Calculated properties

Task: estimate the PET-MAD-S 1.6 (machine-learned potential) result for sodium hexafluoroplatinate(IV) (space group P$\bar{3}$m1).
Answer: minimum optical phonon frequency ω$_{min}$ at the Γ point (imaginary modes negative) -109.8 cm^-1

Task: estimate the DFT (PBEsol) result for Hf$_5$Pd (space group Cmmm) (+0.5% uniaxial strain along [100]).
Answer: density of states N(E) averaged over approximately E$_F$ ± 0.2 eV 1.186 states/eV per atom, elastic strain energy 0.141 meV/atom and stress along the uniaxial loading direction (positive for tension) 0.512 GPa